DFT results

Ca3AgSn3Bi2 (space group P-62m) by r²SCAN+rVV10 => plasma frequency 4.60 eV, rms Fermi velocity 6.94 ×10⁵ m/s, resistivity times mean free path 17.3 ×10⁻¹⁶ Ω m², lowest plasma frequency 3.99 eV, highest plasma frequency 4.87 eV, resistivity times mean free path along best axis 15.3 ×10⁻¹⁶ Ω m²